Computed values

With DFT-r2SCAN, we obtain for CsRbK2Au2Sb2 (space group Pm) a shortest distance from Au to its first shell of neighbours of 2.658 Å and a longest distance from Au to its first shell of neighbours of 2.659 Å.